Calculated properties

compound, space group, functional, result
MgLaBaSbO6, No. 7, DFT (PBEsol), rigidity modulus 72 GPa; elastic modulus 183 GPa
FeIn2SnO6, Ibca, r2SCAN+U, crystallographic density D_x 6.64 g/cm3; E_hull (compound itself excluded from the hull) 6 meV/atom